Simulation summary

r²SCAN predicts that CaPb2MgO6 (R3) has a formation energy of -1.85 eV atom⁻¹.

r²SCAN predicts that GdZr₆NbO₁₆ (P1, No. 1) (remark: the magnetic order is undecided) has a magnetic moment per atom of 0.29 μ_B/atom.